Calculations on IrPd3 intermetallic (P-6m2) (at 6 GPa) with DFT-LDA yield a change in volume of -2.119 %.

With DFT-LDA, we obtain for In2AlP3 (indium aluminum phosphide) (P3m1) (+2% biaxial strain in the (11-20) plane) a computed band gap of 0.53 eV.

With DFT (PBEsol), we obtain for BaSrTi2O6 (Fm-3m) (+3% uniaxial strain along [111], other dimensions held) a lowest optical phonon at the zone centre (negative if imaginary) of -205.3 cm⁻¹.

With PET-MAD-S 1.6 (machine-learned potential), we obtain for PtNiSi2 (Pmn21) (-3% biaxial strain in the (001) plane) an energy relative to the unstrained cell of 19.07 meV/atom and a mean in-plane stress, positive in tension of -7.818 GPa.

Calculations on Fe3Pd (C2/m) with EAM (force field) yield a bulk modulus of 143 GPa.

With revPBE, we obtain for AlVGe2 (aluminum vanadium germanide) (R3m) (at 20 GPa) a density of states within about 0.2 eV of the Fermi level of 1.286 states/eV per atom and a mean Fermi velocity of 3.028 10⁵ m/s.

With MACE-MPA-0 (machine-learned potential), we obtain for CdPbSeTe (R3m) a volume of 29.4 Å³/atom.

Calculations on Nd2Li3Ag intermetallic (R-3m) (+2% uniaxial strain along [0001]) with DFT (PBEsol) yield a mean transverse strain of -0.442 %.